DFT results

Crystal, Symmetry, Functional, Voigt–Reuss–Hill shear modulus [GPa], VRH Young's modulus [GPa], Elastic stiffness c11 [GPa], Elastic stiffness c12 [GPa], Elastic stiffness c13 [GPa], Elastic stiffness c33 [GPa]
tetragonal KAuTe₂, P4/mbm, PET-OMat-S (machine-learned potential), 7.96, 20.05, 16.15, 7.31, 8.42, 65.69